r2SCAN+rVV10 run on Cl1 I2 La1 [P2₁/m, no. 11] finished: volume per atom = 34 Å3/atom
r2SCAN run on (021)-oriented O1 Sc2 Zr1 surface [Cmmm, no. 65] finished: surface energy = 1.4 J m⁻²